DFT results

compound & space group & method & alloy formation enthalpy from the Pm$\bar{3}$m parent compounds TiPd$_3$ and TiNi$_3$ [meV atom⁻¹] \\
\hline
Ti2NiPd5 & I4/mmm & GGA-PBEsol & 26.09 \\